Computed values

| crystal | space group | system | method | electron work function [eV] |
|---|---|---|---|---|
| Ir₅Rh₄(010) surface | Immm | d_slab = 8.1 Å | HSE06 | 4.54 |